{"formula": "La4N3H3", "sg": "P2/m, no. 10", "xc": "GGA-PBEsol", "average distance from H to its 4 nearest neighbors [Å]": 2.644}